Calculated properties

the reaction CHCHCC* → CHCC* + CH* on Ru(10-15) was studied in r²SCAN+rVV10//rev-vdW-DF2 (remark: the same calculation in rev-vdW-DF2 missed its lab check), where its barrier height from the adsorbed reactant to the transition state equals 1.04 eV.

CH3* dissociation to CH2* + H* at the (321) surface of molybdenum was studied in rev-vdW-DF2 (remark: this method missed its lab check), where its barrier height from the adsorbed reactant to the transition state equals 0.70 eV.